Calculated properties

r2SCAN ΔSCF on r2SCAN+rVV10 geometries run on amorphous HfO2 surface with F at an areal density of 6.7 atoms/nm², surface Hf atom (bonded to 5 O and F; 4.0 Å below the adsorbate-free surface's top heavy atom) beside reacted SiCl4 (split into Cl3Si (on O) and Cl (on Hf)), adsorbed at a surface density of 0.84 × 10¹⁴ per cm² (remark: its lab check passed, but had no case like this; one small patch, and a learned potential made the glass; the surface is metastable, as it has a lower form; its calibration, in a metal, may not carry over; other products may be lower; less sure for a transition metal in a compound) finished: Hf 4f7/2 BE (vs. E_vac of the adsorbate-free surface, one-point calibration to experiment) = 22.53 eV